compound  space group  system  measured  theory  remark  result
B20 CrSi  -  neutral interstitial H atom (Hᵢ), supercell size: 32 atoms, chemical potential limit: Si-rich  -  optB86b-vdW  doubtful: it includes the strain energy of another functional's geometry  defect formation energy 0.2 eV
rock-salt HfC  Fm-3m  (001) surface, 7.0 Å film  -  DFT-PBEsol  -  ⟨dNN⟩ 2.258 angstrom; slab thickness between the outermost nuclei 4.592 angstrom; minimum interatomic distance 2.220 angstrom
(112̄0) trigonal In₃NP₂ surface  P3m1, no. 156  5.9 Å slab  -  PET-OMAD-S (machine-learned potential)  -  E_surf 0.7 J/m²
(010) hexagonal TiTaSi₂ surface  P6̄m2, no. 187  5.8 Å slab  -  DFT-PBEsol  -  E_surf 2.1 J/m²
trigonal Si₃Sn₂C  P321, no. 150  -  -  DFT-PBEsol  doubtful  relative permittivity εr (electronic contribution, averaged over directions) 17.56; directionally averaged long-wavelength refractive index 4.190
tetragonal TiSiO₄  I4₁md, no. 109  -  -  DFT-PBEsol  -  ρ_calc 4.258 g/cc; ⟨dNN⟩ 1.792 angstrom; lattice constant a 6.179 angstrom; c-axis length 5.717 angstrom; average distance between Ti and its 6 nearest neighbours 1.940 angstrom; average distance between Si and its 6 nearest neighbours 1.812 angstrom
rhombohedral Nb₂CO  R3̄m, no. 166  -  -  DFT-PBE  -  formation energy -1.2 eV atom⁻¹
(010) monoclinic CdHgZn₂S₄ surface  Cm, no. 8  7.9 Å slab  -  DFT-PBEsol  -  ⟨dNN⟩ 2.328 angstrom; slab thickness between the outermost nuclei 6.594 angstrom; minimum interatomic distance 2.244 angstrom
ZrCu5  F-43m  neutral Cu vacancy (16-fold site), 24-atom cell  -  DFT-PBEsol  -  density of states N(E) averaged over approximately EF ± 0.4 eV 0.503 states/eV per atom
ZrGeO4  Cmmm  (010) surface, 10.0 Å film  -  DFT-PBEsol  -  E_surf 1.3 J/m²
Sb₃GaSe₄Te₂  -  freestanding sheet  -  DFT-PBE  doubtful  electron affinity (EA) 4.6 eV
ZrN  Cmcm  neutral N vacancy, under +2.25% of biaxial strain in the (10-10) plane, 32-atom cell  -  DFT-PBE  -  average displacement of first-nearest-neighbor atoms away from the defect site 0.064 angstrom; maximum atomic displacement in the host lattice 0.076 angstrom
iridarsenite (IrAs₂)  -  (010) facet, 6.1 Å slab  bulk IrAs2 (arsenopyrite type, P21/c): optical gap = 1.0 eV (powder, 298 K, approximate value, diffuse reflectance)  HSE06@PBE  -  computed band gap Eg 0.8 eV
tetragonal ordered PbS₀.₅Se₀.₅  P4/nmm, no. 129  Sb incorporated on the S sublattice (Sb_S), site fraction 1/8  -  DFT (LDA)  doubtful  total spin moment ms of the cell 0.255 μ_B; largest atomic spin magnetic moment 0.043 μ_B
MnFeCoPd3Ni6  Pm  -  -  optB88-vdW  -  computed band gap Eg 0.0 eV
W3S4Se2  Cm  sheet, 1 layer  -  r²SCAN+D3(BJ)  doubtful  electron affinity (EA) 3.6 eV
cinnabar HgTe  P3121  Se substituting for Te, 1 in 12  undoped HgTe (F-43m): band gap = 0.0 eV (300 K)  DFT-PBE  -  computed largest spacing between adjacent energy levels near the Fermi level 0.398 eV; computed electronic gap between occupied and empty levels 0.398 eV
Zr₄S₄TeSe₃  -  freestanding sheet  -  DFT-PBEsol  -  valence band maximum below the vacuum level 5.5 eV
(100) orthorhombic ordered Si₀.₅Ge₀.₅ surface  Ama2, no. 40  film thickness: 9.8 Å, termination: H  -  SCAN  -  valence band maximum below the vacuum level 4.7 eV
phenacite-type Ge₃N₄  -  -  -  DFT-PBEsol  -  atomic volume 12 Å³ per atom
(110) orthorhombic Cd₃SSe₂ surface  Cmc2₁, no. 36  8.5 Å slab  -  DFT-PBE  -  electron affinity (EA) 4.3 eV
Li2SbNbO6  R3  neutral Nb vacancy, 40-atom cell  -  DFT-PBEsol  -  average displacement of first-nearest-neighbor atoms away from the defect site 0.145 angstrom; maximum atomic displacement in the host lattice 0.399 angstrom
monoclinic Mg₂Zn₃CdO₆  Cm, no. 8  -  -  hybrid DFT (HSE06)  -  computed band gap Eg 2.5 eV
rhombohedral ScInO₃  R3c, no. 161  -  -  DFT-PBEsol  -  stiffness matrix element C44 71.22 GPa; νH 0.323; vL (polycrystal) 6.898 km s⁻¹; S-wave velocity of the polycrystalline material 3.528 km s⁻¹; θD from the mean sound velocity 511.2 K
(0001) hexagonal LiMg₂ surface  P6₃/mmc, no. 194  22.7 Å slab  -  PBE+D3(BJ)  -  E_surf 0.9 J/m²
η-AuSn4  Ccce  (001) surface, 13.1 Å film  -  DFT-PBE  doubtful  density of states N(E) averaged over approximately EF ± 0.2 eV 0.522 states/eV per atom
CoSi₂  -  (110)-cut slab, ≈8 Å thick, Si → Cu substitution at the outermost Si sites  -  DFT-PBE  -  magnetic moment 0.1 μB/atom
orthorhombic ordered GeSe₀.₅Te₀.₅  Pmc2₁, no. 26  freestanding sheet, 2 monolayers  -  r²SCAN+rVV10  doubtful: the cells may differ in a second way, such as a distortion that only some of them made, so their differences needn't come from the stated change  mean interlayer d-spacing 6.049 angstrom
rhombohedral Zn₅SSe₂Te₂  R3m, no. 160  -  -  SevenNet-0+D3(BJ) (machine-learned potential)  -  atomic volume 24 Å³ per atom
triclinic In₂Ga₃AsN₄  P1, no. 1  -  -  PBE0  -  computed largest spacing between adjacent energy levels near the Fermi level 1.859 eV; computed electronic gap between occupied and empty levels 1.859 eV
tetragonal ordered Cd₀.₂Hg₀.₈Te  I4̄m2, no. 119  -  -  DFT-PBE  -  compression modulus 34 GPa
(112̄0) rhombohedral CdSnP₂ surface  R3m, no. 160  8.3 Å slab  -  vdW-DF-C09  -  valence band maximum below the vacuum level 5.1 eV